Computed values

Calculations on a sheet of SSeW with DFT (LDA) yield a min. optical phonon freq. at Γ (imag. as negative) of 198.3 1/cm.
With DFT-PBE, we obtain for a sheet of CaH2O2 (+3% biaxial strain in its plane) a min. optical phonon freq. at Γ (imag. as negative) of 219.2 1/cm.
With DFT-PBE, we obtain for C11b NbSi₂ [I4/mmm] (ε_biax = +0.5% in the (001) plane) a min. optical phonon freq. at Γ (imag. as negative) of 263.0 1/cm.
Calculations on CdCl2 [R-3m] (+0.75% uniaxial strain along [1-100]) with PET-OMat-S+D3(BJ) (machine-learned potential) yield a min. optical phonon freq. at Γ (imag. as negative) of 124.2 1/cm.